DFT results

Within r²SCAN+rVV10 with HSE06 band edges, Fm-3m BaF2(111) on Fm-3m Xe(111), fit 3 is found to have a valence band offset of BaF2 with respect to Xe of -1.00 eV and a conduction band offset of BaF2 with respect to Xe of 0.865 eV.
Within r²SCAN+rVV10 with HSE06 band edges, the KLaO2 (10-14) (R-3m)/SnO (001) (P4/nmm) interface is found to have a valence band offset of KLaO2 with respect to SnO of -0.817 eV and a conduction band offset of KLaO2 with respect to SnO of 4.07 eV.
the SnS2 (0001) (P-3m1)/HfSe2 (0001) (P-3m1) interface was studied in r²SCAN+rVV10 with HSE06 band edges, where its valence band offset of SnS2 with respect to HfSe2 equals -1.48 eV and its conduction band offset of SnS2 with respect to HfSe2 equals -0.201 eV.
Within r²SCAN+rVV10 with HSE06 band edges, the CsF (100) (Fm-3m)/RbSmS2 (0001) (R-3m) interface (remark: 4f levels left out) is found to have a valence band offset of CsF with respect to RbSmS2 of -3.03 eV and a conduction band offset of CsF with respect to RbSmS2 of 1.23 eV.